r2SCAN+rVV10 gives a supported Sn_6 cluster on 1L PtSe2 (1T polytype) (most stable structure that is 3D or stands on the surface) a r_min(Sn-Sn) within the cluster of 2.87 Å, a minimum distance to surface Se atoms of 2.97 Å, a Σq_Bader over the cluster atoms of 0.41 e, a Hirshfeld net spin population N↑ − N↓ of the cluster of 0.0 Bohr magnetons and an adhesion energy from a single-point free-cluster reference at the supported geometry (positive if bound) of 1.07 eV.